formula, case, method, remark, "log10 of the fractional coverage of physisorbed or chemisorbed intact molecules in equilibrium with the gas at 250 °C, not counting reactions"
amorphous SiO2 with 4.1 OH per nm², "tris(tert-butoxy)(hydroxy)silane adsorbed, 1.45 nm² cell, gas at 10 Pa", transition-state theory on HSE06-D3(BJ)//r2SCAN+rVV10, not checked against measurements; one patch of a glass that a learned potential made; the slab has a lower form, -0.8
amorphous Si3N4 with 4.3 NH2 and 4.3 NH per nm², "HfCl4 adsorbed on a full inhibitor layer of acetylacetone (enol) (bound by Hacac + NH2* → C5H7O2* + NH3; 3.4 per nm²), 1.16 nm² cell, gas at 10 Pa", transition-state theory on HSE06-D3(BJ)//r2SCAN+rVV10, not checked against measurements; one patch of a glass that a learned potential made; the slab has a lower form; with estimated vibrations, -0.5